Cu₃Sn in Pmmn, D0a with b < c < a, relaxed shear, slip plane (001), shear direction [010] | DFT (r2SCAN) | strain normal to the plane (at 14% shear strain) -0.8 % | strain normal to the plane (at 17.5% shear strain) -7.2 %